Crystal; Theory; Remark; Result
single Co adatom on Cu(100) with Ag in a quarter of its top layer; transition-state theory on r2SCAN+rVV10; "not checked against measurements; the added element's arrangement is assumed"; "surface-diffusion hop rate per path, lowest-barrier direction, 25 °C 58 s⁻¹; surface-diffusion hop rate per path, lowest-barrier direction, 100 °C 10000 s⁻¹; surface-diffusion hop rate per path, lowest-barrier direction, 250 °C 3.9e+06 s⁻¹; surface-diffusion hop rate per path, lowest-barrier direction, 400 °C 1e+08 s⁻¹"
lone Si ad-atom on Ag(100); transition-state theory on r2SCAN+rVV10; this method missed its lab check on barriers; "surface-diffusion hop rate per path, lowest-barrier direction, 25 °C 0.0017 s⁻¹; surface-diffusion hop rate per path, lowest-barrier direction, 100 °C 2.2 s⁻¹; surface-diffusion hop rate per path, lowest-barrier direction, 250 °C 7900 s⁻¹; surface-diffusion hop rate per path, lowest-barrier direction, 400 °C 740000 s⁻¹"
isolated Zn adatom on an h-BN monolayer; transition-state theory on rev-vdW-DF2; "the same calculation in r2SCAN+rVV10 missed its lab check on barriers; a barrier under about 0.01 eV isn't resolved; the prefactor is assumed, and may be tenfold off; only a scale, as the barrier is under 3 kT"; "surface-diffusion hop rate per path, lowest-barrier direction, 25 °C 5.7e+12 s⁻¹; surface-diffusion hop rate per path, lowest-barrier direction, 100 °C 7.3e+12 s⁻¹; surface-diffusion hop rate per path, lowest-barrier direction, 250 °C 1e+13 s⁻¹; surface-diffusion hop rate per path, lowest-barrier direction, 400 °C 1.4e+13 s⁻¹"
single sodium atom on the ruthenium (0001) surface covered by a full monolayer of hydrogen at fcc hollow sites; transition-state theory on rev-vdW-DF2 with r2SCAN+rVV10's prefactor; the same calculation in r2SCAN+rVV10 missed its lab check on barriers; "surface-diffusion hop rate per path, lowest-barrier direction, 25 °C 7e+10 s⁻¹; surface-diffusion hop rate per path, lowest-barrier direction, 100 °C 1.6e+11 s⁻¹"
a single Ti adatom on Au(111) under 1.5% of biaxial compression; transition-state theory on RPBE with r2SCAN+rVV10's prefactor; "not checked against measurements; the adatom is metastable, as it's lower once it enters or rearranges the surface; only a scale, as the barrier is under 3 kT"; "surface-diffusion hop rate per path, lowest-barrier direction, 25 °C 8.7e+11 s⁻¹; surface-diffusion hop rate per path, lowest-barrier direction, 100 °C 1.1e+12 s⁻¹; surface-diffusion hop rate per path, lowest-barrier direction, 250 °C 1.4e+12 s⁻¹; surface-diffusion hop rate per path, lowest-barrier direction, 400 °C 1.6e+12 s⁻¹"
a single Nb adatom on monolayer 1T-SnS2; transition-state theory on PBEsol with r2SCAN+rVV10's prefactor; the same calculation in r2SCAN+rVV10 missed its lab check on barriers; "surface-diffusion hop rate per path, lowest-barrier direction, 25 °C 1.7e-05 s⁻¹; surface-diffusion hop rate per path, lowest-barrier direction, 100 °C 0.060 s⁻¹; surface-diffusion hop rate per path, lowest-barrier direction, 250 °C 650 s⁻¹; surface-diffusion hop rate per path, lowest-barrier direction, 400 °C 110000 s⁻¹"
a single Ta adatom on Rh(100); transition-state theory on r2SCAN+rVV10; "this method missed its lab check on barriers; the adatom is metastable, as it's lower once it enters or rearranges the surface; the program warned about an electronic state"; "surface-diffusion hop rate per path, lowest-barrier direction, 25 °C 1.3e-11 s⁻¹; surface-diffusion hop rate per path, lowest-barrier direction, 100 °C 5.8e-07 s⁻¹; surface-diffusion hop rate per path, lowest-barrier direction, 250 °C 0.12 s⁻¹; surface-diffusion hop rate per path, lowest-barrier direction, 400 °C 100 s⁻¹"
individual chromium atom on otherwise adsorbate-free silicon (100) with rows of buckled dimers forming a p(2×2) structure; transition-state theory on rev-vdW-DF2 with r2SCAN+rVV10's prefactor; "the same calculation in r2SCAN+rVV10 missed its lab check on barriers; the adatom is metastable, as it's lower once it enters or rearranges the surface; probably depends on the cell's size"; "surface-diffusion hop rate per path, lowest-barrier direction, 25 °C 23000 s⁻¹; surface-diffusion hop rate per path, lowest-barrier direction, 100 °C 990000 s⁻¹; surface-diffusion hop rate per path, lowest-barrier direction, 250 °C 7.1e+07 s⁻¹; surface-diffusion hop rate per path, lowest-barrier direction, 400 °C 7.7e+08 s⁻¹"
single Ni adatom on monolayer WS2 under 3% of biaxial tension; transition-state theory on PBEsol with r2SCAN+rVV10's prefactor; the same calculation in r2SCAN+rVV10 missed its lab check on barriers; "surface-diffusion hop rate per path, lowest-barrier direction, 25 °C 0.0068 s⁻¹; surface-diffusion hop rate per path, lowest-barrier direction, 100 °C 6.6 s⁻¹; surface-diffusion hop rate per path, lowest-barrier direction, 250 °C 17000 s⁻¹; surface-diffusion hop rate per path, lowest-barrier direction, 400 °C 1.3e+06 s⁻¹"
single Al adatom on Al(111) with 25% of the surface-layer atoms replaced by Au; transition-state theory on PBEsol with r2SCAN+rVV10's prefactor; "not checked against measurements; the added element's arrangement is assumed"; "surface-diffusion hop rate per path, lowest-barrier direction, 25 °C 1.8e+07 s⁻¹; surface-diffusion hop rate per path, lowest-barrier direction, 100 °C 2.2e+08 s⁻¹; surface-diffusion hop rate per path, lowest-barrier direction, 250 °C 3.9e+09 s⁻¹; surface-diffusion hop rate per path, lowest-barrier direction, 400 °C 1.9e+10 s⁻¹"
single Ga atom adsorbed on the distorted bare (100) surface of cubic TaN; transition-state theory on r2SCAN+rVV10 with rev-vdW-DF2's prefactor; "this method missed its lab check on barriers; the slab's magnetism may be an artefact; a soft, vacancy-free slab, unlike the real crystal"; "surface-diffusion hop rate per path, lowest-barrier direction, 25 °C 29000 s⁻¹; surface-diffusion hop rate per path, lowest-barrier direction, 100 °C 1e+06 s⁻¹; surface-diffusion hop rate per path, lowest-barrier direction, 250 °C 6.2e+07 s⁻¹; surface-diffusion hop rate per path, lowest-barrier direction, 400 °C 5.9e+08 s⁻¹"
isolated Ru adatom on clean anatase TiO2(101); transition-state theory on rev-vdW-DF2; "the same calculation in r2SCAN+rVV10 missed its lab check on barriers; the search for paths was incomplete; a saddle lies slightly off the traced path; it lies within the top layers, so is no ordinary adatom; assumes that the spin changes freely along the path; the prefactor is assumed, and may be tenfold off"; "surface-diffusion hop rate per path, lowest-barrier direction, 25 °C 6.9e-12 s⁻¹; surface-diffusion hop rate per path, lowest-barrier direction, 100 °C 5.7e-07 s⁻¹; surface-diffusion hop rate per path, lowest-barrier direction, 250 °C 0.24 s⁻¹; surface-diffusion hop rate per path, lowest-barrier direction, 400 °C 350 s⁻¹"
Ti adatom on Ti(0001), ε_biax = +1.5%; transition-state theory on PBEsol; not checked against measurements; surface-diffusion hop rate per path, lowest-barrier direction, 25 °C 3.2e+10 s⁻¹
isolated Co adatom on Ir(111) under 3% biaxial compressive strain; transition-state theory on RPBE with r2SCAN+rVV10's prefactor; "not checked against measurements; only a scale, as the barrier is under 3 kT"; surface-diffusion hop rate per path, lowest-barrier direction, 400 °C 1.3e+11 s⁻¹
isolated Ru adatom on Pt(111) under 1.5% biaxial compressive strain; transition-state theory on r2SCAN+rVV10; not checked against measurements; "surface-diffusion hop rate per path, lowest-barrier direction, 25 °C 1e+09 s⁻¹; surface-diffusion hop rate per path, lowest-barrier direction, 100 °C 5e+09 s⁻¹; surface-diffusion hop rate per path, lowest-barrier direction, 250 °C 3e+10 s⁻¹; surface-diffusion hop rate per path, lowest-barrier direction, 400 °C 8e+10 s⁻¹"
lone Na ad-atom on W(100); transition-state theory on RPBE with r2SCAN+rVV10's prefactor; "the same calculation in r2SCAN+rVV10 missed its lab check on barriers; only a scale, as the barrier is under 3 kT"; surface-diffusion hop rate per path, lowest-barrier direction, 400 °C 1.8e+11 s⁻¹
a single In adatom on Re(0001); transition-state theory on PBEsol with r2SCAN+rVV10's prefactor; the same calculation in r2SCAN+rVV10 missed its lab check on barriers; "surface-diffusion hop rate per path, lowest-barrier direction, 25 °C 3.2e+10 s⁻¹; surface-diffusion hop rate per path, lowest-barrier direction, 100 °C 6.8e+10 s⁻¹"
a single Hf adatom on Mo(100); transition-state theory on RPBE with PBEsol's prefactor; "the same calculation in r2SCAN+rVV10 missed its lab check on barriers; probably depends on the cell's size"; "surface-diffusion hop rate per path, lowest-barrier direction, 25 °C 0.00017 s⁻¹; surface-diffusion hop rate per path, lowest-barrier direction, 100 °C 0.29 s⁻¹; surface-diffusion hop rate per path, lowest-barrier direction, 250 °C 1400 s⁻¹; surface-diffusion hop rate per path, lowest-barrier direction, 400 °C 160000 s⁻¹"
lone In ad-atom on Zr(0001); transition-state theory on PBEsol; "the same calculation in r2SCAN+rVV10 missed its lab check on barriers; only a scale, as the barrier is under 3 kT"; "surface-diffusion hop rate per path, lowest-barrier direction, 100 °C 1.3e+11 s⁻¹; surface-diffusion hop rate per path, lowest-barrier direction, 250 °C 2.8e+11 s⁻¹; surface-diffusion hop rate per path, lowest-barrier direction, 400 °C 4.2e+11 s⁻¹"
single Co adatom on Ta(110) with Ru in a quarter of its top layer; transition-state theory on PBEsol with r2SCAN+rVV10's prefactor; "not checked against measurements; the added element's arrangement is assumed"; "surface-diffusion hop rate per path, lowest-barrier direction, 25 °C 2.0 s⁻¹; surface-diffusion hop rate per path, lowest-barrier direction, 100 °C 590 s⁻¹; surface-diffusion hop rate per path, lowest-barrier direction, 250 °C 380000 s⁻¹; surface-diffusion hop rate per path, lowest-barrier direction, 400 °C 1.4e+07 s⁻¹"
isolated Na atom on pristine W2N(001) (tetragonal, prototype β-Mo2N); transition-state theory on rev-vdW-DF2; "the same calculation in r2SCAN+rVV10 missed its lab check on barriers; the surface is metastable, as it has a lower form; only a scale, as the barrier is under 3 kT"; surface-diffusion hop rate per path, lowest-barrier direction, 400 °C 2e+11 s⁻¹
single In adatom on clean GaN(10-10); transition-state theory on rev-vdW-DF2; "the same calculation in r2SCAN+rVV10 missed its lab check on barriers; the prefactor is assumed, and may be tenfold off"; "surface-diffusion hop rate per path, lowest-barrier direction, 25 °C 5.6e+09 s⁻¹; surface-diffusion hop rate per path, lowest-barrier direction, 100 °C 2.9e+10 s⁻¹; surface-diffusion hop rate per path, lowest-barrier direction, 250 °C 2e+11 s⁻¹; surface-diffusion hop rate per path, lowest-barrier direction, 400 °C 6.3e+11 s⁻¹"
single Ti adatom on bare CoSi2(111), ending in a Si-Co-Si trilayer; transition-state theory on rev-vdW-DF2 with r2SCAN+rVV10's prefactor; the same calculation in r2SCAN+rVV10 missed its lab check on barriers; "surface-diffusion hop rate per path, lowest-barrier direction, 25 °C 8.1e-14 s⁻¹; surface-diffusion hop rate per path, lowest-barrier direction, 100 °C 1.3e-08 s⁻¹; surface-diffusion hop rate per path, lowest-barrier direction, 250 °C 0.012 s⁻¹; surface-diffusion hop rate per path, lowest-barrier direction, 400 °C 23 s⁻¹"
lone Hf ad-atom on Fe(100); transition-state theory on r2SCAN+rVV10 with RPBE's prefactor; this method missed its lab check on barriers; "surface-diffusion hop rate per path, lowest-barrier direction, 25 °C 100000 s⁻¹; surface-diffusion hop rate per path, lowest-barrier direction, 100 °C 2.8e+06 s⁻¹; surface-diffusion hop rate per path, lowest-barrier direction, 250 °C 1.3e+08 s⁻¹; surface-diffusion hop rate per path, lowest-barrier direction, 400 °C 1e+09 s⁻¹"
single Fe adatom on clean RuAl(110); transition-state theory on RPBE with rev-vdW-DF2's prefactor; the same calculation in r2SCAN+rVV10 missed its lab check on barriers; "surface-diffusion hop rate per path, lowest-barrier direction, 25 °C 0.72 s⁻¹; surface-diffusion hop rate per path, lowest-barrier direction, 100 °C 250 s⁻¹; surface-diffusion hop rate per path, lowest-barrier direction, 250 °C 200000 s⁻¹; surface-diffusion hop rate per path, lowest-barrier direction, 400 °C 8.2e+06 s⁻¹"
a single Zn adatom on bare monoclinic HfO2(-111); transition-state theory on rev-vdW-DF2 with r2SCAN+rVV10's prefactor; "the same calculation in r2SCAN+rVV10 missed its lab check on barriers; the search for paths was incomplete; only a scale, as the barrier is under 3 kT"; "surface-diffusion hop rate per path, lowest-barrier direction, 100 °C 1.5e+12 s⁻¹; surface-diffusion hop rate per path, lowest-barrier direction, 250 °C 3.4e+12 s⁻¹; surface-diffusion hop rate per path, lowest-barrier direction, 400 °C 5.4e+12 s⁻¹"
a single Hf adatom on monolayer MoSe2; transition-state theory on PBEsol; "the same calculation in r2SCAN+rVV10 missed its lab check on barriers; the adatom is metastable, as it's lower once it enters or rearranges the surface; functionals disagree on its spin; the prefactor is assumed, and may be tenfold off"; "surface-diffusion hop rate per path, lowest-barrier direction, 25 °C 5400 s⁻¹; surface-diffusion hop rate per path, lowest-barrier direction, 100 °C 450000 s⁻¹; surface-diffusion hop rate per path, lowest-barrier direction, 250 °C 7.5e+07 s⁻¹; surface-diffusion hop rate per path, lowest-barrier direction, 400 °C 1.4e+09 s⁻¹"
isolated gold atom adsorbed on pristine monoclinic ZrO2(-111); transition-state theory on r2SCAN+rVV10; this method missed its lab check on barriers; "surface-diffusion hop rate per path, lowest-barrier direction, 25 °C 550000 s⁻¹; surface-diffusion hop rate per path, lowest-barrier direction, 100 °C 1.1e+07 s⁻¹; surface-diffusion hop rate per path, lowest-barrier direction, 250 °C 3.6e+08 s⁻¹; surface-diffusion hop rate per path, lowest-barrier direction, 400 °C 2.4e+09 s⁻¹"
a single Ge adatom on Ge(100)-(2×1), with one H on each dimer atom; transition-state theory on r2SCAN+rVV10; "this method missed its lab check on barriers; the prefactor is assumed, and may be tenfold off"; "surface-diffusion hop rate per path, lowest-barrier direction, 25 °C 1.5e-06 s⁻¹; surface-diffusion hop rate per path, lowest-barrier direction, 100 °C 0.010 s⁻¹; surface-diffusion hop rate per path, lowest-barrier direction, 250 °C 260 s⁻¹; surface-diffusion hop rate per path, lowest-barrier direction, 400 °C 79000 s⁻¹"
a single Ni adatom on Mg(0001); transition-state theory on r2SCAN+rVV10; "this method missed its lab check on barriers; the adatom is metastable, as it's lower once it enters or rearranges the surface; only a scale, as the barrier is under 3 kT"; "surface-diffusion hop rate per path, lowest-barrier direction, 100 °C 2.2e+11 s⁻¹; surface-diffusion hop rate per path, lowest-barrier direction, 250 °C 4.5e+11 s⁻¹; surface-diffusion hop rate per path, lowest-barrier direction, 400 °C 6.6e+11 s⁻¹"
a single Fe adatom on bare NiAl(110); transition-state theory on r2SCAN+rVV10; this method missed its lab check on barriers; "surface-diffusion hop rate per path, lowest-barrier direction, 25 °C 48000 s⁻¹; surface-diffusion hop rate per path, lowest-barrier direction, 100 °C 1.8e+06 s⁻¹; surface-diffusion hop rate per path, lowest-barrier direction, 250 °C 1.2e+08 s⁻¹; surface-diffusion hop rate per path, lowest-barrier direction, 400 °C 1.2e+09 s⁻¹"
single Ga atom adsorbed on clean TiN(111) with Ti as the outermost layer; transition-state theory on r2SCAN+rVV10 with rev-vdW-DF2's prefactor; "this method missed its lab check on barriers; the program warned about an electronic state; the slab's magnetism may be an artefact"; "surface-diffusion hop rate per path, lowest-barrier direction, 25 °C 2.1e+09 s⁻¹; surface-diffusion hop rate per path, lowest-barrier direction, 100 °C 9e+09 s⁻¹; surface-diffusion hop rate per path, lowest-barrier direction, 250 °C 4.8e+10 s⁻¹; surface-diffusion hop rate per path, lowest-barrier direction, 400 °C 1.2e+11 s⁻¹"